Calculations on the initial uptake of MoOCl4 with no inhibitor on bare Mo(110) versus α-cristobalite SiO2(101) with 4.9 Cl per nm² (precursor pressure of 10 Pa) with transition-state theory on rev-vdW-DF2//r²SCAN+rVV10 (no better than guessing on published processes) (remark: this method missed its lab check on sticking probabilities; first steps on ideal surfaces, not a film's selectivity; the limits are for a further step that takes 1 s or no time; this approach missed its lab check on selectivity; uptake on Mo(110) may be too high) yield a lower limit of log10 of the uptake rate on Mo(110) over that on chlorinated cristobalite (250 °C) of 15.2, a lower limit of log10 of the uptake rate on Mo(110) over that on chlorinated cristobalite (400 °C) of 13.0, a lower limit of log10 of the uptake rate on Mo(110) over that on chlorinated cristobalite (550 °C) of 11.5, a upper limit of log10 of the uptake rate on Mo(110) over that on chlorinated cristobalite (250 °C) of 17.2, a upper limit of log10 of the uptake rate on Mo(110) over that on chlorinated cristobalite (400 °C) of 17.3 and a upper limit of log10 of the uptake rate on Mo(110) over that on chlorinated cristobalite (550 °C) of 17.3.